Simulation summary

## CH<sub>2</sub>NCH<sub>2</sub>* on N/Ti-terminated TiN(100)
rev-vdW-DF2 results
shortest bond from adsorbate C to surface Ti: 2.33 Å
shortest bond from adsorbate N to surface Ti: 2.29 Å
longest C-H bond length within the adsorbate: 1.10 Å
longest C-N bond length within the adsorbate: 1.42 Å